Task: estimate the rev-vdW-DF2 result for atomic O coadsorbed with 6.2 preadsorbed Br atoms per nm² on Mo(110) (supercell area of 1.12 nm²).
Answer: closest O(ads)–Mo(surf) contact 2.05 Å